Relaxed structures from a DFT study of these cases:
- atomic S on the Rh(100) surface; 1.7 S atoms/nm²
- subsurface interstitial S under the Rh(100) surface; 1.7 S atoms/nm²
- inward diffusion of S at the Rh(100) surface; 1.7 S atoms/nm²
- outward diffusion of S at the Rh(100) surface; 1.7 S atoms/nm²
- the transition state for diffusion of S into the Rh(100) surface; 1.7 S atoms/nm²

They can include metastable forms, forms that only their symmetry keeps from distorting, and reference structures, such as a clean host or a free molecule. Many lattices were held, and may come from another functional. Learned potentials proposed many of the starting structures, and made any amorphous part.

A slab (48 Rh and 1 S atoms), relaxed in rev-vdW-DF2 with the first 16 atoms held:
49
Lattice="7.6136 0 0 0 7.6136 0 0 0 23" pbc="T T F"
Rh 1.903 0 5.5
Rh 5.71 0 5.5
Rh 0 1.903 5.5
Rh 3.807 1.903 5.5
Rh 1.903 3.807 5.5
Rh 5.71 3.807 5.5
Rh 0 5.71 5.5
Rh 3.807 5.71 5.5
Rh 0 0 7.403
Rh 3.807 0 7.403
Rh 1.903 1.903 7.403
Rh 5.71 1.903 7.403
Rh 0 3.807 7.403
Rh 3.807 3.807 7.403
Rh 1.903 5.71 7.403
Rh 5.71 5.71 7.403
Rh 0 1.903 9.295
Rh 3.807 1.903 9.298
Rh 1.9 3.81 9.294
Rh 5.713 3.81 9.294
Rh 0 5.71 9.299
Rh 3.807 5.71 9.295
Rh 1.9 7.61 9.294
Rh 5.713 7.61 9.294
Rh 0 0.003 11.22
Rh 3.807 0.008 11.211
Rh 1.911 1.904 11.211
Rh 5.702 1.904 11.211
Rh 0 3.804 11.22
Rh 3.807 3.799 11.211
Rh 1.906 5.71 11.22
Rh 5.707 5.71 11.219
Rh 1.904 0.002 13.12
Rh 5.709 0.001 13.119
Rh 0 1.904 13.111
Rh 3.807 1.904 13.103
Rh 1.904 3.806 13.12
Rh 5.709 3.806 13.119
Rh 0 5.71 13.12
Rh 3.806 5.71 13.11
Rh -0.001 3.813 14.939
Rh 1.897 5.71 14.939
Rh 5.715 5.71 14.939
Rh -0.001 7.608 14.939
Rh 1.875 1.904 14.999
Rh 5.738 1.903 14.999
Rh 3.806 3.835 14.999
Rh 3.806 7.586 14.998
S 3.807 1.904 16.318

A slab (48 Rh and 1 S atoms), relaxed in rev-vdW-DF2 with the first 16 atoms held:
49
Lattice="7.6136 0 0 0 7.6136 0 0 0 23" pbc="T T F"
Rh 1.903 0 5.5
Rh 5.71 0 5.5
Rh 0 1.903 5.5
Rh 3.807 1.903 5.5
Rh 1.903 3.807 5.5
Rh 5.71 3.807 5.5
Rh 0 5.71 5.5
Rh 3.807 5.71 5.5
Rh 0 0 7.403
Rh 3.807 0 7.403
Rh 1.903 1.903 7.403
Rh 5.71 1.903 7.403
Rh 0 3.807 7.403
Rh 3.807 3.807 7.403
Rh 1.903 5.71 7.403
Rh 5.71 5.71 7.403
Rh 1.92 0.016 9.296
Rh 5.694 0.016 9.296
Rh 0 1.903 9.257
Rh 3.807 1.904 9.32
Rh 1.92 3.791 9.296
Rh 5.694 3.791 9.296
Rh 0 5.71 9.265
Rh 3.807 5.71 9.257
Rh 0 0.095 11.227
Rh 0 3.711 11.226
Rh 1.998 5.71 11.226
Rh 5.616 5.71 11.227
Rh 3.807 0.007 11.262
Rh 1.91 1.903 11.262
Rh 5.703 1.903 11.262
Rh 3.807 3.8 11.262
S 0.001 5.709 12.185
Rh 3.806 1.904 13.105
Rh 0 1.903 13.207
Rh 1.871 3.84 13.244
Rh 5.742 3.839 13.244
Rh 3.807 5.711 13.207
Rh 1.871 7.582 13.244
Rh 5.742 7.582 13.244
Rh 7.612 5.716 14.306
Rh 3.806 0.097 15.023
Rh 1.998 1.905 15.022
Rh 5.615 1.905 15.023
Rh 3.806 3.711 15.022
Rh 0 0.357 15.323
Rh 0 3.459 15.316
Rh 2.256 5.71 15.319
Rh 5.355 5.71 15.32

A slab (48 Rh and 1 S atoms), relaxed in rev-vdW-DF2 with the first 16 atoms held:
49
Lattice="7.6136 0 0 0 7.6136 0 0 0 23" pbc="T T F"
Rh 1.903 0 5.5
Rh 5.71 0 5.5
Rh 0 1.903 5.5
Rh 3.807 1.903 5.5
Rh 1.903 3.807 5.5
Rh 5.71 3.807 5.5
Rh 0 5.71 5.5
Rh 3.807 5.71 5.5
Rh 0 0 7.403
Rh 3.807 0 7.403
Rh 1.903 1.903 7.403
Rh 5.71 1.903 7.403
Rh 0 3.807 7.403
Rh 3.807 3.807 7.403
Rh 1.903 5.71 7.403
Rh 5.71 5.71 7.403
Rh 5.71 3.807 9.208
Rh 1.903 0 9.326
Rh 5.71 0 9.253
Rh 0.024 1.879 9.314
Rh 3.783 1.879 9.314
Rh 1.903 3.807 9.253
Rh 0.024 5.734 9.314
Rh 3.783 5.734 9.314
Rh 0.067 0 11.318
Rh 3.74 0 11.318
Rh 5.71 1.665 11.286
Rh 1.903 1.837 11.318
Rh 0.238 3.807 11.286
Rh 3.569 3.807 11.286
Rh 1.903 5.777 11.318
Rh 5.71 5.948 11.286
S 5.71 3.807 11.436
Rh 1.903 0 13.26
Rh 5.71 0 13.315
Rh 3.81 1.906 13.292
Rh 7.611 1.906 13.292
Rh 1.903 3.807 13.315
Rh 3.81 5.707 13.292
Rh 7.611 5.707 13.292
Rh 5.71 3.807 13.611
Rh 0.022 0 15.116
Rh 3.785 0 15.116
Rh 1.903 1.881 15.116
Rh 1.903 5.732 15.116
Rh 5.71 1.821 15.196
Rh 0.082 3.807 15.196
Rh 3.724 3.807 15.196
Rh 5.71 5.793 15.196

A slab (48 Rh and 1 S atoms), relaxed in rev-vdW-DF2 with the first 16 atoms held:
49
Lattice="7.6136 0 0 0 7.6136 0 0 0 23" pbc="T T F"
Rh 1.903 0 5.5
Rh 5.71 0 5.5
Rh 0 1.903 5.5
Rh 3.807 1.903 5.5
Rh 1.903 3.807 5.5
Rh 5.71 3.807 5.5
Rh 0 5.71 5.5
Rh 3.807 5.71 5.5
Rh 0 0 7.403
Rh 3.807 0 7.403
Rh 1.903 1.903 7.403
Rh 5.71 1.903 7.403
Rh 0 3.807 7.403
Rh 3.807 3.807 7.403
Rh 1.903 5.71 7.403
Rh 5.71 5.71 7.403
Rh 1.905 0.003 9.3
Rh 5.709 0.003 9.3
Rh 0 1.893 9.282
Rh 3.807 1.907 9.299
Rh 1.912 3.806 9.294
Rh 5.702 3.806 9.294
Rh 0 5.72 9.301
Rh 3.807 5.712 9.298
Rh 0 3.774 11.149
Rh 0 0.025 11.233
Rh 3.807 0.01 11.206
Rh 1.912 1.896 11.219
Rh 5.701 1.896 11.219
Rh 3.807 3.821 11.223
Rh 1.894 5.752 11.238
Rh 5.72 5.752 11.238
S 0 5.144 12.973
Rh 0 1.915 13.117
Rh 3.807 1.875 13.106
Rh 1.947 3.835 13.135
Rh 5.667 3.835 13.136
Rh 3.807 5.77 13.078
Rh 1.864 0.025 13.171
Rh 5.749 0.025 13.171
Rh 0 6.66 14.735
Rh 3.807 0.13 14.994
Rh 1.856 1.939 14.971
Rh 5.758 1.939 14.971
Rh 3.807 3.583 15.034
Rh 0 3.971 15.01
Rh 2.301 5.659 15.162
Rh 5.312 5.66 15.162
Rh 0.001 0.973 16.199

A slab (48 Rh and 1 S atoms), relaxed in rev-vdW-DF2 with the first 16 atoms held:
49
Lattice="7.6136 0 0 0 7.6136 0 0 0 23" pbc="T T F"
Rh 1.903 0 5.5
Rh 5.71 0 5.5
Rh 0 1.903 5.5
Rh 3.807 1.903 5.5
Rh 1.903 3.807 5.5
Rh 5.71 3.807 5.5
Rh 0 5.71 5.5
Rh 3.807 5.71 5.5
Rh 0 0 7.403
Rh 3.807 0 7.403
Rh 1.903 1.903 7.403
Rh 5.71 1.903 7.403
Rh 0 3.807 7.403
Rh 3.807 3.807 7.403
Rh 1.903 5.71 7.403
Rh 5.71 5.71 7.403
Rh 0 1.903 9.288
Rh 3.807 1.904 9.297
Rh 1.905 3.81 9.295
Rh 5.708 3.81 9.295
Rh 0 5.711 9.305
Rh 3.807 5.711 9.29
Rh 1.905 7.612 9.296
Rh 5.709 7.612 9.296
Rh 3.807 0.004 11.207
Rh 1.885 1.903 11.196
Rh 5.729 1.903 11.196
Rh 0 3.822 11.222
Rh 3.807 3.802 11.208
Rh 1.888 5.709 11.221
Rh 5.726 5.709 11.221
Rh 0 7.597 11.226
Rh 1.909 0.006 13.09
Rh 5.704 0.006 13.09
Rh 0 1.905 13.093
Rh 3.807 1.903 13.101
Rh 1.909 3.801 13.088
Rh 5.705 3.802 13.088
Rh 3.807 5.71 13.072
S 7.612 5.719 14.115
Rh 3.806 0.049 14.942
Rh 3.806 3.762 14.94
Rh 0 0.117 15.017
Rh 1.953 1.906 15.003
Rh 5.66 1.907 15.003
Rh 0.001 3.705 15.007
Rh 2.063 5.714 15.016
Rh 5.548 5.713 15.018
Rh 7.613 1.917 16.737

A slab (48 Rh and 1 S atoms), relaxed in rev-vdW-DF2 with the first 16 atoms held:
49
Lattice="7.6136 0 0 0 7.6136 0 0 0 23" pbc="T T F"
Rh 1.903 0 5.5
Rh 5.71 0 5.5
Rh 0 1.903 5.5
Rh 3.807 1.903 5.5
Rh 1.903 3.807 5.5
Rh 5.71 3.807 5.5
Rh 0 5.71 5.5
Rh 3.807 5.71 5.5
Rh 0 0 7.403
Rh 3.807 0 7.403
Rh 1.903 1.903 7.403
Rh 5.71 1.903 7.403
Rh 0 3.807 7.403
Rh 3.807 3.807 7.403
Rh 1.903 5.71 7.403
Rh 5.71 5.71 7.403
Rh 5.708 -0.001 9.291
Rh 0 1.903 9.293
Rh 3.807 1.903 9.301
Rh 1.906 3.808 9.291
Rh 5.708 3.808 9.291
Rh 0 5.71 9.308
Rh 3.807 5.71 9.298
Rh 1.906 7.613 9.291
Rh 3.807 0.011 11.207
Rh 1.881 1.903 11.194
Rh 5.732 1.903 11.194
Rh 0 3.839 11.229
Rh 3.807 3.796 11.207
Rh 1.881 5.71 11.216
Rh 5.733 5.71 11.216
Rh 0 7.581 11.229
Rh 0 1.903 13.082
Rh 3.807 1.903 13.114
Rh 1.889 3.828 13.084
Rh 5.725 3.828 13.084
Rh 3.807 5.71 13.08
Rh 1.889 7.592 13.084
Rh 5.725 7.592 13.084
Rh 3.807 0.001 14.916
Rh 0 3.839 14.938
Rh 3.807 3.806 14.916
Rh 1.864 5.71 14.887
Rh 5.75 5.71 14.887
Rh 0 7.581 14.938
Rh 1.936 1.903 14.961
Rh 5.678 1.903 14.961
S 0 5.71 16.303
Rh 0 1.903 16.572
